{"formula": "aqueous species Cd(C₃H₃O₄)(H₂O)₅⁺", "case": "octahedral, singlet, ligand bound by 1 carboxyl O, protonated at carboxyl O; ligand, in any protonation state: malonate", "xc": "B3LYP-D4/C-PCM with 12 explicit outer waters", "average bond distance between Cd and the carboxyl O of the ligand [Å]": 2.316, "average Cd–Ow bond distance [Å]": 2.351, "number of hydrogen bonds accepted from the solute by outer-shell water molecules": 9, "number of hydrogen bonds accepted from outer-sphere water molecules": 6}